DFT results

According to PBEsol, α-In2Se3-prototype monolayer AlGaSSe2 (top to bottom Se-Ga-S-Al-Se) (E(AbCaB) − E(polar, fourfold metal below), AbCaB with sixfold metals and centred middle anion in the polar cell) (remark: not checked against measurements) has a total energy minus that of the polar structure of 223.23 meV per 5-atom cell.
At the r2SCAN level, α-In2Se3-like monolayer In2O3 (in a form that is polar, but stacked as AbBaC, on its own relaxed lattice) (remark: not checked against measurements) shows a total energy minus that of the polar structure of -3.55 meV per 5-atom cell.
According to PBEsol, a single quintuple layer of AlInSe3 in the α-In2Se3 type with Se-Al-Se-In-Se atomic sheets from the bottom (E(AbCaB) − E(polar, fourfold metal below), AbCaB with sixfold metals and centred middle anion in the polar cell) (remark: not checked against measurements) has a total energy minus that of the polar structure of 147.35 meV per 5-atom cell.
According to LDA, α-In2Se3-prototype monolayer AlGaSe2Te (top to bottom Se-Ga-Te-Al-Se) (the polar form is the one with its fourfold metal below, in a form with sixfold metals and the middle anion off-centre, on the polar form's lattice) (remark: not checked against measurements; rough, as the gap is nearly or fully closed; the gap closes away from the polar form, so it's sensitive to the k-mesh; the polar form is unstable) has a total energy minus that of the polar structure of -233.36 meV per 5-atom cell.
According to LDA, α-In2Se3-prototype monolayer AlInSe2Te (top to bottom Se-In-Te-Al-Se) (relative to the fourfold-metal-below polar form, a polar AbBaC stacking on its own relaxed lattice) (remark: not checked against measurements; rough, as the gap is nearly or fully closed; the gap closes away from the polar form, so it's sensitive to the k-mesh; the polar form is unstable) has a total energy minus that of the polar structure of -14.84 meV per 5-atom cell.
At the PBEsol level, α-In2Se3-like monolayer Al2Te3 (with sixfold metals and the middle anion centred (AbCaB), on the polar form's lattice) (remark: not checked against measurements; the gap closes away from the polar form, so it's sensitive to the k-mesh) shows a total energy minus that of the polar structure of 156.96 meV per 5-atom cell.
According to r2SCAN, single-layer α-In2Se3 (in a form with sixfold metals and the middle anion off-centre, on its own relaxed lattice) (remark: not checked against measurements) has a total energy minus that of the polar structure of 29.11 meV per 5-atom cell.
According to r2SCAN+rVV10, monolayer α-In2Se3-type In2SSe2 whose planes run S, In, Se, In, Se from the bottom (E(AbCaB) − E(polar, fourfold metal below), AbCaB with sixfold metals and centred middle anion in the polar cell) (remark: not checked against measurements) has a total energy minus that of the polar structure of 24.33 meV per 5-atom cell.